Simulation summary

With MACE-MPA-0 (machine-learned potential), we obtain for MgMnCr4Se8 (space group F-43m) a Voigt–Reuss–Hill shear modulus of 20.14 GPa, a VRH-averaged elastic modulus E of 54.69 GPa, a c11 of 83.07 GPa, a c12 of 54.38 GPa, a c44 of 25.29 GPa and a polycrystalline Poisson's ratio ν (Hill average) of 0.357.

Calculations on Cs2SnCl5I (space group I4mm) (on the lattice of Cs2GeCl5I) with r2SCAN yield a lowest zone-center optical phonon frequency (negative if imaginary) of 37.09 cm-1, a mean electronic dielectric constant ε∞ of 3.061 and an orientationally averaged refractive index in the long-wavelength limit of 1.750.